Calculated properties

PET-OMAD-S (machine-learned potential) gives Sc4TiN5 (space group I4/mmm) a minimum optical phonon frequency ω_min at the Γ point (imaginary modes negative) of 167.1 cm-1. GAM gives TiCo (space group Pm3̄m, no. 221) a N(E) within ~0.4 eV of EF of 0.978 states/eV per atom, a spin polarization around the Fermi energy of 35.85 % and a maximum site-projected spin moment of 1.109 μ_B. BEEF-vdW gives Sc₃Zn₂Ga(112̄0) (space group P3̄m1, no. 164) (7.0 Å thick) (remark: doubtful: it includes the strain energy of another functional's geometry) a surface energy per unit area of 1.29 J/m². MS0 gives a substitutional Ge impurity at the Al site (Ge_Al) in BiRu₂AlO₆ (space group R3, no. 146) (substituted fraction x = 1/4) (remark: doubtful: it includes the strain energy of another functional's geometry) a substitutional energy of 3.62 eV. r2SCAN gives MnRuIrGe (space group F4̄3m, no. 216) a computed bandgap energy of 0.00 eV. HSE06 predicts that Cd substituting for Sc in pyrochlore Sc2Si2O7 (space group Fd-3m) (1 in 8) has a computed largest Eg near the Fermi energy of 5.217 eV, a computed energy separation between the highest filled and lowest empty states of 0.000 eV, a total magnetic moment per cell of 1 μ_B and a maximum site-projected spin moment of 0.139 μ_B. PBEsol+D3(BJ) gives CdHgS₂(101̄0) (space group R3̄m, no. 166) (7.1 Å thick) (remark: doubtful: it includes the strain energy of another functional's geometry) a surface energy per unit area of 0.41 J/m². LDA gives Y₂MoWAs₆ (space group Pm, no. 6) (remark: doubtful: it includes the strain energy of another functional's geometry) an enthalpy of mixing ΔH_mix from the P21/m end members YWAs₃ and YMoAs₃ of -0.075 meV atom⁻¹. HISS predicts that a substitutional Cd impurity at the In site (Cd_In) (4-fold site) in Au₂CuIn₂Sn (space group P4̄m2, no. 115) (substituted fraction x = 1/8) has a N(E) within ~0.4 eV of EF of 0.297 states/eV per atom. SevenNet-0 (machine-learned potential) predicts that a neutral Ge-on-Sn antisite (site 3 of 3) in SnGeTe2 (space group C2) (36-atom cell, from the pure elements) has an energy of formation of 0.40 eV. r2SCAN gives a substitutional La impurity at the Ti site (La_Ti) (site 2 of 2) in Ni3Ti-type TiPt₃ (substituted fraction x = 1/8) a unit-cell parameter a of 5.605 angstrom, a lattice parameter c of 9.126 angstrom, a ⟨d⟩ from the doped site to its 12 NNs of 2.882 angstrom and a ΔV/V (per-atom volumes) of 2.942 %. LDA predicts that ScZr₂Ni₂(101) (space group P4/mbm, no. 127) (10.4 Å thick) (remark: doubtful: it includes the strain energy of another functional's geometry) has a surface energy per unit area of 2.03 J/m². r2SCAN gives neutral H in an interstitial position (Hᵢ) in MnFeAl₁₂ (space group Amm2, no. 38) (vs. pure elements, 28 atoms/cell) an energy of formation of 0.39 eV. OFR2 gives M-YTaO₄(110) (14.2 Å thick) an ionization energy of 5.15 eV. LDA predicts that the (100) surface of CaRuRhC2 (space group I-4m2) (14.8 Å film) (remark: doubtful: it includes the strain energy of another functional's geometry) has a surface energy per unit area of 1.76 J/m². GAM gives Sc₄IrCoNi₂(112̄0) (space group R3̄m, no. 166) (6.6 Å thick) a N(E) within ~0.2 eV of EF of 0.762 states/eV per atom.